{"formula": "NbSi2(0001) (P6222) on a KO(111) (Cmce) substrate", "xc": "r²SCAN+rVV10", "remark": "this method failed a lab check: work of separation", "ideal work of separation (W_sep) [J/m^2]": 1.89}